crystal & symmetry & system & theory & result \\
\hline
Si2Te5 & C2/m & - & HSE06 & electronic density of states near the Fermi level (within about 0.2 eV) 0.186 states/eV per atom \\
Al2 Cu1 W1 & P4/mmm, no. 123 & - & r2SCAN & electronic density of states near the Fermi level (within about 0.2 eV) 0.452 states/eV per atom; mean Fermi speed 6.319 10⁵ m/s; Drude ħω_p (rms average over x, y and z) 6.759 eV; bare in-plane plasma frequency ωp,ab 6.782 eV; ħω_p,c 6.714 eV; direction-averaged resistivity scaling figure of merit (ρ0λ) 8.448 10⁻¹⁶ Ω m² \\
fluorite-type LuH2 & Fm-3m, no. 225 & shear strain of +4.5% between the [001] and [110] directions & rSCAN & electronic density of states near the Fermi level (within about 0.2 eV) 0.181 states/eV per atom; mean Fermi speed 7.666 10⁵ m/s; E_strained − E_unstrained 5.559 meV atom⁻¹; shearing stress 3.832 GPa \\
N3 Sc1 Ti2 & P-3m1, no. 164 & - & r2SCAN+SOC & electronic density of states near the Fermi level (within about 0.2 eV) 0.320 states/eV per atom \\
Zr2CSb & P63/mmc & - & PBEsol & electronic density of states near the Fermi level (within about 0.2 eV) 0.499 states/eV per atom \\
In1 Mg1 Sc1 Zn1 & Pmmm, no. 47 & - & r2SCAN & electronic density of states near the Fermi level (within about 0.2 eV) 0.454 states/eV per atom; mean Fermi speed 6.785 10⁵ m/s; Drude ħω_p (rms average over x, y and z) 5.580 eV; direction-averaged resistivity scaling figure of merit (ρ0λ) 11.91 10⁻¹⁶ Ω m² \\
Co2 Si1 & Fm-3m, no. 225 & +2% (001) biaxial strain, out-of-plane dimension fixed & OFR2 & electronic density of states near the Fermi level (within about 0.2 eV) 1.419 states/eV per atom; mean Fermi speed 2.984 10⁵ m/s; DOS spin polarization near EF -36.53 %; largest local spin magnetic moment μ_spin 0.240 μB; E_strained − E_unstrained 11.84 meV atom⁻¹; average in-plane normal stress (+ tensile, − compressive) 8.425 GPa \\
Hg1 Sn1 Sr1 & P63mc, no. 186 & +2% strain along the [0001] axis, no transverse cell relaxation & r2SCAN & electronic density of states near the Fermi level (within about 0.2 eV) 0.149 states/eV per atom; E_strained − E_unstrained 0.918 meV atom⁻¹; tension-positive uniaxial stress 0.484 GPa \\
Al3 Mn1 Rh2 & P4/mmm, no. 123 & - & revTPSS & electronic density of states near the Fermi level (within about 0.2 eV) 0.314 states/eV per atom; DOS spin polarization near EF 4.69 %; largest local spin magnetic moment μ_spin 2.455 μB \\
C1 N3 Nb2 W2 & Pmm2, no. 25 & - & HSE06 & electronic density of states near the Fermi level (within about 0.2 eV) 0.237 states/eV per atom \\
Ag5 Pt1 & P-6m2, no. 187 & - & rVV10 & electronic density of states near the Fermi level (within about 0.2 eV) 0.343 states/eV per atom \\
Ni5 P1 Si1 & P4/mmm, no. 123 & - & BLYP & electronic density of states near the Fermi level (within about 0.2 eV) 0.573 states/eV per atom \\
C1 Sn7 & Amm2, no. 38 & - & LAK & electronic density of states near the Fermi level (within about 0.2 eV) 0.248 states/eV per atom \\
Ba1 Ni1 Si2 & R3m, no. 160 & - & PBEsol & electronic density of states near the Fermi level (within about 0.2 eV) 0.417 states/eV per atom; mean Fermi speed 4.287 10⁵ m/s; polycrystalline shear modulus in the Voigt-Reuss-Hill approximation 39.39 GPa; Hill Young's modulus EH 101.5 GPa; elastic modulus C11 152.6 GPa; elastic modulus C12 71.30 GPa \\
Fe3 V1 Zr2 & R-3m, no. 166 & - & PBEsol & electronic density of states near the Fermi level (within about 0.2 eV) 0.993 states/eV per atom; DOS spin polarization near EF -25.66 %; largest local spin magnetic moment μ_spin 0.928 μB \\
rutile VO2 & P42/mnm, no. 136 & biaxially strained by -0.75% in the (110) plane & PBEsol & electronic density of states near the Fermi level (within about 0.2 eV) 0.505 states/eV per atom; DOS spin polarization near EF 75.17 %; largest local spin magnetic moment μ_spin 0.847 μB; E_strained − E_unstrained 2.113 meV atom⁻¹; average in-plane normal stress (+ tensile, − compressive) -4.772 GPa \\